Simulation summary

1. niobium vanadium carbide (NbVC) (No. 12): optPBE-vdW D(E) averaged from about 0.4 eV below to about 0.4 eV above EF 0.624 states/eV per atom